DFT results

Calculations on a neutral Se vacancy in InAsSe3 (Cmc21) (Se-rich) with HSE06+D3 yield a ΔEf of 2.18 eV.

Calculations on a neutral N vacancy (V_N) in TaTiN (P3m1, #156) (N-rich) with DFT-r2SCAN yield a ΔEf of 4.24 eV.

Calculations on a neutral O vacancy (V_O) in Ti4La4BaO15 (P3c1, #158) (O-rich) with DFT-r2SCAN yield a ΔEf of 5.89 eV.

With r²SCAN+rVV10, we obtain for a neutral Sb vacancy (V_Sb) in ScSbS3 (P2_1/m, #11) (Sb-rich) a ΔEf of 1.69 eV.

Calculations on a neutral O vacancy in TmMnO3 (P63cm) (O-rich) with DFT-r2SCAN yield a ΔEf of 3.93 eV.

Calculations on a neutral Pt vacancy (V_Pt) in L12 Pt3Mn (Pt-rich) with DFT-r2SCAN yield a ΔEf of 1.83 eV.

With DFT-r2SCAN, we obtain for a neutral O vacancy in Pb2B2O5 (P1) (O-rich) a ΔEf of 3.94 eV.

With r²SCAN+rVV10, we obtain for a neutral Te vacancy (V_Te) in tetragonal AgTmTe2 (Te-rich) a ΔEf of 2.95 eV.

Calculations on a neutral Zn vacancy in CsLiZnTe2 (I-4m2) (Zn-rich) with r²SCAN+rVV10 yield a ΔEf of 2.91 eV.

Calculations on a neutral O vacancy (V_O) in Re2Fe2Ca3O12 (P1, #1) (O-rich) with DFT-r2SCAN yield a ΔEf of 3.56 eV.

Calculations on a neutral N vacancy (Vac_N) in V3TiN4 (Pm-3m, #221) (N-rich) with DFT-r2SCAN yield a ΔEf of 2.00 eV.

Calculations on a neutral O vacancy in dehydroxylated pyrophyllite (Al2Si4O11) (P-1) (O-rich) with r²SCAN+rVV10 yield a ΔEf of 5.92 eV.

With r²SCAN+rVV10, we obtain for a neutral B vacancy in CdAlBO4 (I-4) (B-rich) a ΔEf of 11.23 eV.

With r²SCAN+rVV10, we obtain for a neutral O vacancy (V_O) in AlBiO3 (Pcca, #54) (O-rich) a ΔEf of 4.85 eV.

Calculations on a neutral N vacancy (V_N) in ThHgN (P4/nmm, #129) (N-rich) with DFT-r2SCAN yield a ΔEf of 3.30 eV.

With r²SCAN+rVV10, we obtain for a neutral Se vacancy in Tl2HfSeS2 (P21/m) (Se-rich) a ΔEf of 2.69 eV.

Calculations on a neutral O vacancy (Vac_O) in VNiO4 (C2/m, #12) (O-rich) with r²SCAN+U yield a ΔEf of 0.05 eV.

Calculations on a neutral Te vacancy in W3TeO12 (P1) (Te-rich) with r²SCAN+rVV10 yield a ΔEf of 8.80 eV.

With DFT-r2SCAN, we obtain for a neutral Pd vacancy (V_Pd) in Al3Pd (P2_1/m, #11) (Pd-rich) a ΔEf of 2.49 eV.

With r²SCAN+rVV10, we obtain for a neutral Mg vacancy (V_Mg) in Al2Mg15Ba2 (C2/m, #12) (Mg-rich) a ΔEf of 0.99 eV.

Calculations on a neutral N vacancy (V_N) in Ni2La3Si2N3 (I4/mmm, #139) (N-rich) with DFT-PBEsol yield a ΔEf of 2.25 eV.

With DFT-r2SCAN, we obtain for a neutral N vacancy (V_N) in SnBa6SbN2 (P-6m2, #187) (N-rich) a ΔEf of 0.28 eV.

Calculations on a neutral W vacancy (V_W) in W5N6 (P6_3/mcm, #193) (W-rich) with r²SCAN+rVV10 yield a ΔEf of 0.97 eV.

Calculations on a neutral Y vacancy in Y11Ir4Tl9 (Cmmm) (Y-rich) with DFT-r2SCAN yield a ΔEf of 1.37 eV.

Calculations on a neutral Bi vacancy (V_Bi) in CdBi2O4 (I4_1/amd, #141) (Bi-rich) with DFT-r2SCAN yield a ΔEf of 5.20 eV.

Calculations on a neutral N vacancy in Ti8C2N3 (C2/m) (N-rich) with DFT-r2SCAN yield a ΔEf of 4.53 eV.

With DFT-r2SCAN, we obtain for a neutral Nb vacancy (V_Nb) in NbMn2S6 (C2/m, #12) (Nb-rich) a ΔEf of 5.22 eV.

Calculations on a neutral S vacancy (V_S) in Cu4TeS3 (Pmn2_1, #31) (S-rich) with DFT-r2SCAN yield a ΔEf of 1.19 eV.

With r²SCAN+rVV10, we obtain for a neutral Se vacancy (V_Se) in Y2BaSe3 (P-3m1, #164) (Se-rich) a ΔEf of 4.59 eV.

With DFT-r2SCAN, we obtain for a neutral O vacancy (V_O) in baddeleyite (zirconium oxide) (O-rich) a ΔEf of 6.49 eV.

Calculations on a neutral O vacancy in Sr2GdRuO6 (P21/c) (O-rich) with DFT-r2SCAN yield a ΔEf of 4.15 eV.

With DFT-r2SCAN, we obtain for a neutral N vacancy (V_N) in Fe2Sr2Ge2N (C2/m, #12) (N-rich) a ΔEf of 2.50 eV.